First-principles data

adsorbate-free GaAs(110), reaction Ga(CH3)3(g) → Ga(CH3)2* + CH3* (dissociative adsorption; Ga(CH3)2 goes to the Sb atom and CH3 to the Ga atom) at two bonded surface atoms (bare Ga and bare Sb), 1.35 nm² cell by transition-state theory on ωB97M-V//r2SCAN+rVV10 (remark: r2SCAN+rVV10 missed its lab check on barriers) → log10 of the number of barrier crossings per second per free site from the gas at 1 Torr, 400 °C 3.5, log10 of the number of barrier crossings per second per free site from the gas at 1 Torr, 550 °C 2.9, log10 of the number of barrier crossings per second per free site from the gas at 1 Torr, 700 °C 2.4, common logarithm of the rate constant in s⁻¹ for the adsorbed reactant to cross the barrier at 400 °C 10.7, common logarithm of the rate constant in s⁻¹ for the adsorbed reactant to cross the barrier at 550 °C 11.1, common logarithm of the rate constant in s⁻¹ for the adsorbed reactant to cross the barrier at 700 °C 11.3
α-quartz SiO2(10-10) with 7.6 vicinal silanols per nm², etch step (*O)3SiF + HCl(g) → (*O)2SiClF + *OH (HCl breaking the Si-O back bond), 1.31 nm² cell by transition-state theory on HSE06-D3(BJ)//r2SCAN+rVV10 with a CCSD(T) cluster correction (remark: r2SCAN+rVV10 missed its lab check on barriers) → decadic logarithm of the barrier-crossing frequency per vacant site in s⁻¹ from the gas at 1 Torr and 25 °C -30.4, decadic logarithm of the barrier-crossing frequency per vacant site in s⁻¹ from the gas at 1 Torr and 250 °C -16.6, decadic logarithm of the barrier-crossing frequency per vacant site in s⁻¹ from the gas at 1 Torr and 600 °C -9.1, log10 of the rate constant in s⁻¹ for passage from the adsorbed state through the TS at 25 °C -28.1, log10 of the rate constant in s⁻¹ for passage from the adsorbed state through the TS at 250 °C -11.0, log10 of the rate constant in s⁻¹ for passage from the adsorbed state through the TS at 600 °C -1.9
surface-chlorinated α-Al<sub>2</sub>O<sub>3</sub>(0001) with terminal Cl and bridging OH coverages of 5.1 and 5.1 nm⁻², respectively, etch step *AlCl + HF(g) → *AlCl-F + H (on 1 O) (HF splitting its H-F bond), 1.37 nm² cell by transition-state theory on rev-vdW-DF2//r2SCAN+rVV10 (remark: not checked against measurements; the saddle may be that of another motion) → decadic logarithm of the barrier-crossing frequency per vacant site in s⁻¹ from the gas at 1 Torr and 25 °C 4.6, decadic logarithm of the barrier-crossing frequency per vacant site in s⁻¹ from the gas at 1 Torr and 250 °C 3.6, decadic logarithm of the barrier-crossing frequency per vacant site in s⁻¹ from the gas at 1 Torr and 600 °C 3.1, log10 of the rate constant in s⁻¹ for passage from the adsorbed state through the TS at 25 °C 7.7, log10 of the rate constant in s⁻¹ for passage from the adsorbed state through the TS at 250 °C 9.8, log10 of the rate constant in s⁻¹ for passage from the adsorbed state through the TS at 600 °C 10.8
(110) surface of silicon with every outermost atom terminated by a single hydrogen atom, etch step (*Si)(*SiH)2Si(NH2) + HF(g) → (*Si)(*SiH)SiF(NH2) + *SiH2 (HF breaking the Si-Si chain bond), 1.25 nm² cell by transition-state theory on RPBE//r2SCAN+rVV10 (remark: r2SCAN+rVV10 missed its lab check on barriers) → decadic logarithm of the barrier-crossing frequency per vacant site in s⁻¹ from the gas at 1 Torr and 25 °C -27.2, decadic logarithm of the barrier-crossing frequency per vacant site in s⁻¹ from the gas at 1 Torr and 250 °C -14.5, decadic logarithm of the barrier-crossing frequency per vacant site in s⁻¹ from the gas at 1 Torr and 600 °C -7.7, log10 of the rate constant in s⁻¹ for passage from the adsorbed state through the TS at 25 °C -22.0, log10 of the rate constant in s⁻¹ for passage from the adsorbed state through the TS at 250 °C -7.3, log10 of the rate constant in s⁻¹ for passage from the adsorbed state through the TS at 600 °C 0.6
HfF<sub>4</sub> (100) surface, ligand transfer F* + HI → I* + HF, which hands I to a top Hf atom (originally bonded to 6 F), 1.52 nm² cell by transition-state theory on ωB97M-V//r2SCAN+rVV10 (remark: r2SCAN+rVV10 missed its lab check on barriers; a lower path may exist; the products lie above the transition state) → common logarithm of the reaction frequency per free site in s⁻¹ at 150 °C, gas supplied at 1 Torr -0.5, common logarithm of the reaction frequency per free site in s⁻¹ at 250 °C, gas supplied at 1 Torr 0.0, common logarithm of the reaction frequency per free site in s⁻¹ at 350 °C, gas supplied at 1 Torr 0.3, lg(k/s⁻¹) at 150 °C, reactant already adsorbed 2.8, lg(k/s⁻¹) at 250 °C, reactant already adsorbed 4.6, lg(k/s⁻¹) at 350 °C, reactant already adsorbed 5.8
H-covered Ge(001)-2×1, reaction AsH3(g) + H* → AsH2* + H2(g) (exchange with a surface group; the two bonds swap partners) at a surface Sn atom next to Ge, 2.56 nm² cell by transition-state theory on r2SCAN+rVV10 (remark: not checked against measurements) → log10 of the number of barrier crossings per second per free site from the gas at 1 Torr, 300 °C -8.5, log10 of the number of barrier crossings per second per free site from the gas at 1 Torr, 400 °C -6.7, log10 of the number of barrier crossings per second per free site from the gas at 1 Torr, 500 °C -5.5, common logarithm of the rate constant in s⁻¹ for the adsorbed reactant to cross the barrier at 300 °C -0.1
otherwise H-saturated 3C-SiC(001)-2×1 slab, reaction H2(g) + Cl* → H* + HCl(g) (exchange with a surface group; the two bonds swap partners) at a surface Si atom, a neighbouring Si bears H, 1.52 nm² cell by transition-state theory on RPBE//r2SCAN+rVV10 (remark: not checked against measurements) → log10 of the number of barrier crossings per second per free site from the gas at 1 Torr, 1100 °C -4.0, log10 of the number of barrier crossings per second per free site from the gas at 1 Torr, 1350 °C -2.7, log10 of the number of barrier crossings per second per free site from the gas at 1 Torr, 1600 °C -1.7
bixbyite-structure In<sub>2</sub>O<sub>3</sub>(111) surface hydroxylated with 3.4 bridge-bonded OH per nm², reaction O-SnI3* + H2O → O-SnI2(OH)* + HI (co-reactant's ligand exchange; following O-H* + SnI4 → O-SnI3* + HI; the grafted Sn is bonded to one O and one OH of the surface), 1.78 nm² cell by transition-state theory on rev-vdW-DF2//r2SCAN+rVV10 (remark: r2SCAN+rVV10 missed its lab check on barriers; a higher saddle may lie on the way; a lower path may exist; the barrier may be largely the molecule's release from another site; the products lie above the transition state) → log10 of the number of barrier crossings per second per free site from the gas at 1 Torr, 200 °C -2.8, log10 of the number of barrier crossings per second per free site from the gas at 1 Torr, 300 °C -1.9, log10 of the number of barrier crossings per second per free site from the gas at 1 Torr, 400 °C -1.2, common logarithm of the rate constant in s⁻¹ for the adsorbed reactant to cross the barrier at 100 °C -5.1, common logarithm of the rate constant in s⁻¹ for the adsorbed reactant to cross the barrier at 200 °C -1.2, common logarithm of the rate constant in s⁻¹ for the adsorbed reactant to cross the barrier at 300 °C 1.4